Formula & Symmetry & System & Functional & Remark & Result & expt. \\
\hline
orthorhombic CaYZn₄ & Immm & neutral yttrium self-interstitial, 24-atom host supercell, chemical potentials taken from the elemental phases & MACE-MPA-0 (machine-learned potential) & - & defect formation energy 2.03 eV & - \\
hexagonal Sc₅Si₃ & P6₃/mcm & neutral scandium vacancy (8-fold site), Si-rich limit, 32-atom supercell & MS2 & doubtful: it includes the strain energy of another functional's geometry & defect formation energy 1.41 eV & - \\
Ca6AuAg & I4/mmm & (100) surface, 13.0 Å film & HSE06 & - & calculated VBM–CBM gap 0.00 eV & - \\
tetragonal ordered Mg₀.₂Cd₀.₈O & I4̄ & - & r2SCAN & - & calculated largest gap near EF 0.673 eV; calculated ε(lowest unoccupied) − ε(highest occupied) 0.673 eV & - \\
chalcopyrite copper indium telluride & - & nickel at the copper position, 1 of 10 replaced & r2SCAN & - & calculated largest gap near EF 0.262 eV; calculated ε(lowest unoccupied) − ε(highest occupied) 0.262 eV & undoped CuInTe2 (chalcopyrite, I-42d): band gap 1.01 eV \\
tetragonal Zr₆In₄AlGa & I4/mmm & - & HSE06 & - & B0 104 GPa & - \\
GeSi2C2Sn & Pmm2 & N substituting for C (next to 4 Si), 1 in 8 & SOGGA & - & mean density of states in a window of roughly ±0.4 eV centred on EF 0.192 states/eV per atom & - \\
orthorhombic WRuO₄ & Cmmm & - & r2SCAN & - & mean atomic volume 10.9 Å³ per atom & - \\